First-principles data

We ran r2SCAN on the orthorhombic tungsten diphosphide (010) surface (11.1-Å-thick slab) and found that its workfunction is 4.97 eV. We ran rSCAN on the BaNiS₂ (100) surface [P4/nmm, tetragonal] (6.5-Å-thick slab) and found that its workfunction is 4.00 eV. When the Fe₃CoB₂ (110) surface [Fmm2, orthorhombic] (5.3-Å-thick slab) is calculated with LDA, the workfunction is 4.81 eV. We ran r2SCAN on the CuAl2-type chromium diantimonide (101) surface (10.8-Å-thick slab) (remark: doubtful) and found that its workfunction is 4.41 eV. We ran PBE on the (11-20) surface of CuCrS2 [R3m] (7.0 Å film) and found that its workfunction is 4.86 eV. We ran LDA on the FePdNi (010) surface [Imm2, orthorhombic] (8.8-Å-thick slab) and found that its workfunction is 4.96 eV. We ran PBEsol on the MnAsO₃ (112̄0) surface [R3m, rhombohedral] (8.2-Å-thick slab) and found that its workfunction is 5.26 eV. We ran r2SCAN on the (010) surface of Mo3Al [Immm] (6.6 Å film) and found that its workfunction is 4.85 eV.